DFT results

When C₂Hf₈N₈Ra (space group Pm) (non-spin-polarized) is calculated with r2SCAN meta-GGA, the formation energy is -1.7 eV/atom.

When FeMn₂N₄V (space group P4/mmm) is calculated with r2SCAN meta-GGA, the formation energy is -0.6 eV/atom.